{"compound": "MoTeSe", "space_group": "P-3m1", "method": "HSE06+D3", "theoretical VBM–CBM gap [eV]": 0.66}